At the r²SCAN level, Ga<sub>2</sub>Co<sub>3</sub>Fe (001) [P4/mmm] (outermost layer half a layer of Co, subsurface Ga, Co and Fe) shows an isotropic part of the surface stress tensor (positive for tension) of 0.8 N/m. According to HSE, a random alloy of Mg0.378Zn0.622Te [F-43m] has a calculated energy gap of 2.58 eV. According to r²SCAN+rVV10, TaTe<sub>2</sub> (0001) [R3m] (outermost layer Te, subsurface Ta) has a WF of 5.12 eV. At the r²SCAN with HSE06 band edges level, a Na atom occupying a Ba lattice site (Na<sub>Ba</sub>) in cotunnite-type BaF<sub>2</sub> (remark: further charges may be stable) shows a zero-phonon line (ZPL) for electron capture at q = 0 of 6.74 eV, a structural relaxation energy after a defect of charge 0 captures an electron of 2.78 eV, an average phonon energy ⟨ħω⟩ for electron trapping at a defect of charge 0 of 47 meV, a lower bound on the Huang–Rhys factor S for electron capture in charge state 0 of 58.9, a classical barrier for nonradiative electron capture in the 0 charge state of 1.42 eV and a photoluminescence peak energy for radiative recombination of a conduction-band electron with the defect in charge state 0 of 3.97 eV. According to r²SCAN+rVV10 with HSE06 band edges, the Se self-interstitial (Se<sub>i</sub>) in Sc<sub>2</sub>TeSe<sub>2</sub> [Immm] (in the growth that favours it most) (remark: further charges may be stable) has an E<sub>form</sub> at the VBM (q = 0) of 1.26 eV, an E<sub>form</sub> at the VBM (q = -1) of 2.42 eV and an E<sub>form</sub> at the VBM (q = -2) of 3.66 eV. At the r²SCAN with HSE06 band edges level, a vacancy on the N sublattice (V<sub>N</sub>) in zinc-blende InN (in equilibrium with the phases into which the crystal would decompose) shows a defect formation energy at mid-gap of 0.16 eV. According to PBE0, a vacancy of O next to a vacancy of O in wurtzite ZnO [P63mc] has a binding energy of the complex (isolated defects minus complex) for (V<sub>O</sub>–V<sub>O</sub>) (q = +2) formed from V<sub>O</sub> (q = 0) + V<sub>O</sub> (q = +2) of 0.28 eV and a binding energy of the complex (isolated defects minus complex) for (V<sub>O</sub>–V<sub>O</sub>) (q = 0) formed from V<sub>O</sub> (q = 0) + V<sub>O</sub> (q = 0) of -0.05 eV. According to r²SCAN, RhNdSi<sub>2</sub> (010) [Cmcm] (outermost layer Si, subsurface Nd) has a displacement of surface silicon atoms away from the middle of the slab of -0.13 Å. At the r²SCAN+rVV10 level, CuBaS<sub>3</sub> (010) [P2<sub>1</sub>] (outermost layer S, subsurface S and BaCuS) shows a WF of 5.51 eV. At the r²SCAN+rVV10 level, PdAs<sub>2</sub>F<sub>12</sub> (01-2) [P-1] (outermost layer half a layer of F, subsurface half a layer of F, half a layer of PdAs<sub>2</sub>, half a layer of F, half a layer of F and 2 F) shows an energy of occupied surface states above the valence band maximum of 0.24 eV, an offset of the empty surface band minimum below the bulk CBM of 0.57 eV and an isotropic part of the surface stress tensor (positive for tension) of 0.1 N/m. According to r²SCAN+rVV10, the (100) surface of Ba4Hf3S10 [I4/mmm] (ending in Ba4Hf3S10 over Ba4Hf3S10, from the bulk band edges) has an ionisation energy of 5.00 eV. At the r²SCAN+rVV10 with HSE06 band edges level, a Cl atom occupying an O lattice site (Cl<sub>O</sub>) in Te<sub>4</sub>O<sub>9</sub> [R-3] (site 18f at 0.03 0.18 0.9) shows a ZPL for capture of a valence-band hole (initial charge state -1) of 2.43 eV, a relaxation energy for hole capture in charge state -1 of 0.87 eV, a ⟨ħω⟩ (h⁺ capture, initial q = -1) of 62 meV, a lower bound on the Huang–Rhys factor S for hole capture in charge state -1 of 13.9, a classical hole capture barrier from the configuration coordinate diagram (initial charge -1) of 0.71 eV and a peak photon energy emitted if hole capture by the -1 charge state is radiative of 1.57 eV. At the r²SCAN level, TlPdLa (11-21) [P-62m] (outermost layer half a layer of PdTl, subsurface La and, on the other side, outermost layer half a layer of PdTl, subsurface 2 Pd) shows a mean surface energy γ of 0.94 J m-2 and an average isotropic surface stress (positive = tensile) of 0.9 N/m. According to r²SCAN+rVV10, the (0001) surface of K6Na3AlSb4 [P63/mmc] (ending in half a plane of Sb over 3 K) has a calculated E<sub>g</sub>(surface) of 0.00 eV. According to r²SCAN+U, a random solid solution of (V<sub>0.75</sub>Ti<sub>0.25</sub>)<sub>2</sub>O<sub>3</sub> [C2/c] has a mixing enthalpy of -27.0 meV atom⁻¹, a mixing enthalpy interaction parameter of -0.360 eV per shared site, a net spin moment m<sub>s</sub> of 0.00 μB/atom, a density of 4.80 g cm⁻³ and a unit-cell volume increase over the Vegard value of -0.3 %. At the r²SCAN level, HfLa<sub>2</sub>Se<sub>5</sub> (100) [Pnma] (outermost layer Se, subsurface Se and 2 La) shows a surface energy γ of 0.77 J m-2.